Q: What does DFT (LDA) give for TaV2W3 in #38?
A: The density of states within about 0.2 eV of the Fermi level is 0.831 states/eV per atom.

Q: What does DFT (LDA) give for NbRhCo4 in F-43m (remark: doubtful)?
A: The volume is 11.5 Å³/atom.

Task: estimate the DFT-HSE06 result for Mg3CdTeS3 in #160 (uniaxial [11-20] strain of +1%).
Answer: calculated band gap 2.48 eV

Task: estimate the r²SCAN+rVV10 result for Ti2WNi in #71.
Answer: volume 14.4 Å³/atom

Task: estimate the HSE12s result for Sc2AlO in #194 (remark: without LO-TO splitting).
Answer: top optical phonon 431 cm-1

Task: estimate the MS-B86bl result for BaSrScAsO6 in #216.
Answer: volume 12.8 Å³/atom

Q: What does DFT-HSE06 give for K2PdS2 in #36?
A: The calculated smallest direct gap is 2.724 eV and the hole mass (harmonic mean over directions) is 1.505 m_e.

Task: estimate the DFT-PBEsol result for SrMg2Ti2O7 in #44 (under 4 GPa pressure).
Answer: lowest optical phonon at the zone centre (negative if imaginary) -119.8 cm⁻¹, mean electronic relative permittivity 5.128 and long-wavelength refractive index (mean over directions) 2.264

Q: What does DFT-PBEsol give for MnCoIrSn in #47?
A: The net moment is 1.15 μB/atom.

Q: What does DFT-r2SCAN give for Ga3AlP2As2 in Cmm2?
A: The volume is 21.5 Å³/atom.

Task: estimate the r²SCAN+D3(BJ) result for CuAgGe4P6 in #8.
Answer: volume 19.7 Å³/atom

Q: What does GFN1-xTB (tight binding) give for Sn2GeSi in R3m (-3% biaxial strain in the (0001) plane)?
A: The energy relative to the unstrained cell is 16.99 meV/atom and the mean in-plane stress, positive in tension is -3.281 GPa.

Q: What does optB86b-vdW give for zinc monoantimonide in #2?
A: The density of states within about 0.2 eV of the Fermi level is 0.106 states/eV per atom.

Q: What does DFT-r2SCAN give for SiGe in #44 (under 1.5 GPa pressure)?
A: The longest distance from Si to its first shell of neighbours is 2.410 Å and the change in volume is -1.851 %.

Q: What does SevenNet-0 (machine-learned potential) give for Y2Co2Ga in #71 (remark: without LO-TO splitting)?
A: The top optical phonon is 183 cm-1.

Q: What does MACE-MPA-0 (machine-learned potential) give for TiCu2Al2 in #139?
A: The energy of formation is -0.12 eV/atom.

Q: What does DFT (LDA) give for indium(II) sulfide in #58 ((010)-plane biaxial strain: -3%) (remark: doubtful: it relaxed to a cell whose proportions differ from the given one's by over 8%)?
A: The energy relative to the unstrained cell is 8.446 meV/atom and the mean in-plane stress, positive in tension is -1.986 GPa.

Q: What does HISS give for TaV3Zn2C2 in #156?
A: The density of states within about 0.2 eV of the Fermi level is 0.158 states/eV per atom.

Task: estimate the DFT-r2SCAN result for Li5PS in P4/mmm.
Answer: lowest optical phonon at the zone centre (negative if imaginary) 161.6 cm⁻¹, mean electronic relative permittivity 5.191, long-wavelength refractive index (mean over directions) 2.279 and birefringence (extraordinary less ordinary index) -0.019

Q: What does PET-OMAD-S (machine-learned potential) give for MoRhPt in #107?
A: The bulk modulus is 262 GPa.

Task: estimate the PET-MAD-S 1.6 (machine-learned potential) result for TiCu2Al3 in Pm.
Answer: bulk modulus 108 GPa

Q: What does PET-OMat-S (machine-learned potential) give for Nb4VCrC2N4 in Cm?
A: The volume is 10.4 Å³/atom.

Q: What does PET-MAD-S 1.6 (machine-learned potential) give for CrB-type YSi in Cmcm?
A: The volume is 21.7 Å³/atom.

Task: estimate the SCAN+rVV10 result for CaFe2Si2 in #139 (uniaxial [100] strain of -1%).
Answer: net moment 0.78 μB/atom